{"formula": "trigonal Ba1 O6 Ru1 V1", "sg": "#149", "xc": "HSE", "remark": "not the ground state", "calculated Eg [eV]": 1.60}
{"formula": "AcCd2BiO6", "sg": "R3", "case": "Au substituting for Cd (site 2 of 2), 1 in 6", "xc": "HSE", "remark": "doubtful", "calculated largest eigenvalue gap in the neighborhood of the Fermi level [eV]": 1.405}
{"formula": "rhombohedral Ag1 Au3 Sn3", "sg": "#148", "xc": "r²SCAN+SOC", "remark": "doubtful: it includes the strain energy of another functional's geometry", "ΔHf [eV atom⁻¹]": -0.06}
{"formula": "wolframite-type ScTaO4", "xc": "r²SCAN", "ΔHf [eV atom⁻¹]": -3.49}
{"formula": "trigonal ordered Mg0.25Zn0.75Te", "sg": "#156", "case": "(11-20) surface plane, film thickness 6.5 Å", "xc": "DFT-LDA", "remark": "doubtful: it includes the strain energy of another functional's geometry", "specific surface energy [J/m^2]": 0.41}
{"formula": "monoclinic Ga1 Ni8 Pt2", "sg": "#12", "case": "(100) surface plane, film thickness 12.3 Å", "xc": "mTASK", "magnetic moment per atom [μB/atom]": 0.60}
{"formula": "tetragonal Ca3 Cu1 N2 O1", "sg": "#123", "xc": "HISS", "electronic DOS in a window of about ±0.4 eV centered on the Fermi energy [states/eV per atom]": 0.373}
{"formula": "CuAl2-type FeGe2", "case": "Au_Ge center, 1 of 16 replaced", "xc": "GGA-PBEsol", "remark": "doubtful", "total spin magnetic moment of the cell [μB]": 9.431}
{"formula": "trigonal Be1 Se2 Te1 Zn2", "sg": "#156", "case": "(11-20) surface plane, film thickness 9.9 Å", "xc": "DFT-LDA", "remark": "doubtful: it includes the strain energy of another functional's geometry", "specific surface energy [J/m^2]": 0.53}
{"formula": "rhombohedral S2 Sn1", "sg": "#166", "case": "Y_Sn center (site 1 of 2), 1 of 12 replaced", "xc": "r²SCAN+rVV10", "remark": "doubtful: the moment doesn't fit the electron count, so bands are partly filled on this k-mesh", "total spin magnetic moment of the cell [μB]": 0.527, "maximum local spin moment [μB]": 0.052}
{"formula": "tetragonal Hf2 N1 Ta1 Ti1", "sg": "#123", "case": "Va_Hf[0] center, 40-atom supercell, elemental reference states", "xc": "HSE", "remark": "doubtful: it includes the strain energy of another functional's geometry", "energy of formation [eV]": 4.89}
{"formula": "tetragonal Ge1 Ti3", "sg": "#139", "case": "Si_Ge center, 1 of 9 replaced", "xc": "GGA-PBEsol", "ΔE_sub [eV]": -0.12}
{"formula": "tetragonal Mo1 Nb7", "sg": "#139", "case": "W_Mo center, 1 of 4 replaced", "xc": "GGA-PBEsol", "ΔE_sub [eV]": 0.13}
{"formula": "orthorhombic In1 S1", "sg": "#58", "case": "Ge_In center, 1 of 16 replaced", "xc": "EV93", "calculated largest eigenvalue gap in the neighborhood of the Fermi level [eV]": 0.977, "calculated energy of the lowest unoccupied state relative to the highest occupied state [eV]": 0.000, "experiment": "undoped In1 S1 (orthorhombic, Pnnm): band gap = 1.9 eV"}
{"formula": "monoclinic Co1 Ge2 Hf1 Nb1", "sg": "#12", "xc": "r²SCAN", "mean bond length at the Co site for 4-fold coordination [angstrom]": 2.333}
{"formula": "monoclinic Ac4 Mg2 N1 Ni2 O11", "sg": "#6", "case": "short dopant–dopant distance", "xc": "HSE", "remark": "doubtful: it includes the strain energy of another functional's geometry", "E_int of the pair (< 0 for attraction) [eV]": -4.138}